Calculated properties

atomic H adsorbed on Ru/Si-terminated CsCl-type RuSi(110) precovered with 8.2 Cl per nm², 0.97 nm² cell / rev-vdW-DF2 (remark: the surface itself rearranges; the layer rearranges into a lower form than its reference; the search may have missed a lower arrangement of the layer) / minimum adsorbate–surface H–Ru distance: 1.65 angstrom / minimum adsorbate–surface H–Si distance: 1.89 angstrom
H<sub>2</sub> on Ru(0001) precovered with C5HF6O2 (hfac) at 1.9 per nm², 1.59 nm² cell, hfac: hexafluoroacetylacetonate / rev-vdW-DF2 / minimum adsorbate–surface H–Ru distance: 1.76 angstrom / d(H–H) in the adsorbate: 0.88 angstrom